Calculated properties

ωB97X-D3(BJ) gives gaseous IrI(CO)3⁻ (doublet, anion of: tricarbonyliodoiridium) a maximum C-Ir-I angle of 150 degrees.